* Sr2IrGa2 (C2/m, #12), neutral Ga self-interstitial (Ga(i)), calculated in a cell of 30 atoms: mBEEF average DOS within approximately ±0.4 eV of the Fermi level 0.615 states/eV per atom